Computed values

When Hf4TiC5 [R-3m] is calculated with r²SCAN, the unit-cell parameter a is 3.245 Å and the c is 39.60 Å.
When Zn substituting for Al (next to 3 Ag and 9 Al) in CoAg2Al5 [P-3m1] (1 in 20) is calculated with PET-OMat-S (machine-learned potential), the substitutional energy is -0.03 eV.
We ran SevenNet-l3i5 (machine-learned potential) on the (11-20) AlGaSb₂ surface [R3m] (8.8 Å film) and found that its γ_surf is 0.43 J/m2.
We ran PBEsol+D3(BJ) on the (11-20) 2H-GaP surface (7.7 Å film) and found that its γ_surf is 1.04 J/m2. Experiment gives GaP (zinc-blende, F-43m) a surface energy of 1.9 J/m² ((110) face).
We ran r²SCAN on substitutional N on the O site in CrO₄Re [P-43m] (12.5% N) and found that its unit-cell parameter a is 4.347 Å, its average of the 2 shortest interatomic distances from the doping site is 1.825 Å and its relative variation of the volume per atom is -1.950 %.
When a neutral Mo-on-W antisite in WMo3N4 [P-6m2] (32-atom cell, from the pure elements) is calculated with rev-vdW-DF2 (remark: doubtful: it includes the strain energy of another functional's geometry), the E_form is -0.25 eV.
When HfN₆O₃Zr₅ [Cm] is calculated with GGA-PBEsol, the theoretical bandgap is 1.66 eV.
When a sheet of GeTe [Ibam] (2 layers) is calculated with GLLB-SC, the theoretical bandgap is 0.37 eV. As measured, bulk GeTe (amorphous) has an optical gap of 0.7 eV (298 K, Tauc extrapolation, optical absorption).
We ran GFN1-xTB (tight binding) on a neutral Cl vacancy in AgCl [Immm] (under +3% of biaxial strain in the (110) plane, 32-atom cell) and found that its theoretical largest gap near EF is 1.485 eV and its theoretical HOMO-LUMO gap is 0.000 eV. Experiment gives undoped AgCl (Fm-3m) a band gap of 3.33 eV (approximate).
We ran GGA-PBE on a neutral Al monovacancy (site 3 of 5) in Al₅AsP₄ [R3m] (70-atom cell, from the pure elements) and found that its E_form is 5.05 eV.
When the (11-20) AlCu₂InO₄ surface [P-3m1] (7.8 Å film) is calculated with PET-MAD-S 1.6 (machine-learned potential), the γ_surf is 0.95 J/m2.
We ran DFT-LDA on neutral interstitial As in wurtzite AlAs [P6₃mc] (36-atom cell) (remark: doubtful) and found that its total spin magnetic moment of the cell is 0.493 μ_B and its maximum local spin moment is 0.063 μ_B.